First-principles data

RPBE//rev-vdW-DF2 run on the reaction Mo(NH2)(HI)I3* → Mo(NH2)I3* + HI* on Mo/N-terminated β-Mo2N(001) (remark: this method puts whole depositions too far uphill; the program warned about an electronic state; close to its periodic image, so may depend on the cell's size) finished: surface reaction energy ΔE, each adsorbate in its own cell = -0.14 eV
rev-vdW-DF2 on r2SCAN+rVV10 geometries run on amorphous HfSiO4, reaction Si-O + NH3 → Si-NH2 + H-O of one molecule with one Si-O bond, at one 1.59 Å bond picked for a low product, with the attacked Si bonded to 4 O, and the leaving O to 1 Si and 1 Hf at an angle of 103° to the bond (remark: the same calculation in r2SCAN+rVV10 missed its lab check on reaction energies; a learned potential made the glass; other bonds change too; the search is unsure in glasses with a metal) finished: product-state energy with the free molecule plus empty glass as the zero of energy (negative = more stable) = -0.54 eV
RPBE//rev-vdW-DF2 run on the reaction Rh(acac)(cod)* → Rh(CH3C(O)CHC(CH2)O)(cod)* + H* on Rh(100), acac: acetylacetonate, cod: 1,5-cyclooctadiene (remark: this method puts whole depositions too far uphill; a bond is so stretched that an adsorbate may be little more than its pieces) finished: surface reaction energy ΔE, each adsorbate in its own cell = -0.33 eV
rev-vdW-DF2//r2SCAN+rVV10 run on Si(100)-(2×1), with one Cl on each dimer atom, etch step (*Ge)2(*GeCl)SiCl + Cl(g) → (*Ge)(*GeCl)SiCl2 + *Ge• (Cl• breaking the Si-Ge back bond, from the Si side; Ge in place of three of the site's Si neighbours), 1.18 nm² cell (remark: not checked against measurements; its electronic state is in doubt; without the halogen atom's spin-orbit coupling) finished: product energy with respect to the separated reactants = -1.64 eV
r2SCAN on r2SCAN+rVV10 geometries run on amorphous Zn2SiO4, reaction Zn-O + HCl → Zn-Cl + H-O of one molecule with one Zn-O bond, at one 2.04 Å bond picked for a low transition state, with the attacked Zn bonded to 5 O, and the leaving O to 1 Si and 2 Zn at angles of 104° and 125° to the bond (remark: the same calculation in r2SCAN+rVV10 missed its lab check on reaction energies; a learned potential made the glass; other bonds change too; the search is unsure in glasses with a metal; the molecule falls apart with no barrier; includes a settling of the glass itself) finished: product-state energy with the free molecule plus empty glass as the zero of energy (negative = more stable) = -1.39 eV
r2SCAN+rVV10//rev-vdW-DF2 run on cyclo[CCHCHCHCH]* ⟶ CHCHCHCHC* on RuAl(110) with mixed Al/Ru termination (remark: not checked against measurements; the slab's lower magnetic state isn't used) finished: surface reaction energy ΔE, each adsorbate in its own cell = -0.28 eV
rev-vdW-DF2//r2SCAN+rVV10 run on (111) crystal plane of beta-phase PbF₂, as a surface, ligand transfer F* + AlCl(CH3)2 → Cl* + AlF(CH3)2, which hands Cl to a top Pb atom (originally bonded to 7 F), 1.35 nm^2 surface supercell (remark: not checked against measurements; may include a rearrangement of the surface) finished: ΔE (separated reactants → separated products) = -0.13 eV
r2SCAN on r2SCAN+rVV10 geometries run on amorphous SiOCN with 11% H (modelled as Si40O40N18C10H14), reaction Si-C + H2S → Si-SH + H-C of one molecule with one Si-C bond, at one 1.98 Å bond picked for a low transition state and for a low product, with the attacked Si bonded to 2 O, 1 N and 1 C, and the leaving C to 2 H and 2 Si at angles of 97°, 109° and 140° to the bond (remark: the same calculation in r2SCAN+rVV10 missed its lab check on reaction energies; the glass is a bond-switching model; includes a lasting rearrangement of the glass) finished: product-state energy with the free molecule plus empty glass as the zero of energy (negative = more stable) = -2.16 eV
RPBE//r2SCAN+rVV10 run on Ta(110) with a terrace Cl density of 4.9 per nm², etch step *TaCl2 + *Cl → TaCl3(g) (the Ta is an adatom, and takes Cl from the terrace), 1.23 nm^2 surface supercell (remark: not checked against measurements) finished: reaction energy including product desorption = 3.14 eV, E_rxn to the adsorbed product (lowest-energy configuration found) = 0.53 eV, desorption energy of the gaseous product from its lowest adsorbed form found = 2.60 eV
r2SCAN+rVV10//rev-vdW-DF2 run on the reaction HCOOH* → HCO* + OH* on Mo(110) precovered with 2.7 CH2CHCH2 per nm², 1.12 nm² cell (remark: not checked against measurements) finished: surface reaction energy ΔE, each adsorbate in its own cell = -1.62 eV
RPBE//rev-vdW-DF2 run on the reaction CH2CN* → CH2* + CN* on Ni/Si-terminated NiSi(111) (remark: not checked against measurements) finished: surface reaction energy ΔE, each adsorbate in its own cell = 0.40 eV
r2SCAN+rVV10 run on SrTiO₃ (amorphous), reaction Sr-O + NH3 → Sr-NH2 + H-O of one molecule with one Sr-O bond, min. found across such bonds (remark: this method missed its lab check on reaction energies; a learned potential made the glass; the search is unsure in glasses with a metal; the attacked bond doesn't fully break) finished: product-state energy with the free molecule plus empty glass as the zero of energy (negative = more stable) = 0.08 eV
r2SCAN+rVV10//rev-vdW-DF2 run on HCOOH* dissociating to HCO* + OH* on Ir(211) carrying 1.6 preadsorbed (EtCp) per square nanometre, cell cross-section 1.82 nm^2 (remark: not checked against measurements) finished: surface reaction energy ΔE, each adsorbate in its own cell = -0.98 eV
RPBE//r2SCAN+rVV10 run on α-cristobalite SiO₂(101) with a single-silanol density of 4.9 nm⁻², reaction O-SiH2I* + OH → O-SiHI* + H2O (hydrogen abstraction by a radical; following O-H* + SiH2I2 → O-SiH2I* + HI; the grafted Si is bonded to one O of the surface), slab area 1.63 nm² per cell (remark: not checked against measurements) finished: reaction energy with reactants and products at infinite separation = -1.49 eV, reaction energy at the best site found, after byproduct desorption and relative to the separated reactants = -1.51 eV, ΔE (separated reactants → adsorbed products, before desorption) = -1.70 eV, desorption energy of the gas-phase product = 0.22 eV
PBE0-D3(BJ) on r2SCAN+rVV10 geometries run on hybrid organosilica glass (SiCOH) with CH₂ substituted for one in four bridging oxygens (simulation cell Si₃₂C₁₆O₄₈H₃₂), reaction Si-O + H2S → Si-SH + H-O of one molecule with one Si-O bond, one typical bond, r = 1.62 Å, θ(Si–O–Si) = 136°, nearest neighbors of attacked Si: 4 O, of leaving O: 2 Si (remark: the same calculation in r2SCAN+rVV10 missed its lab check on reaction energies; the glass is a bond-switching model) finished: product-state energy with the free molecule plus empty glass as the zero of energy (negative = more stable) = 1.28 eV
RPBE//rev-vdW-DF2 run on the reaction Al(N(CH3)2)2* + ZrF4* → Al(N(CH3)2)2F* + ZrF3* on Al-terminated D023-ZrAl3(110) (remark: this method puts whole depositions too far uphill) finished: surface reaction energy ΔE, each adsorbate in its own cell = 0.29 eV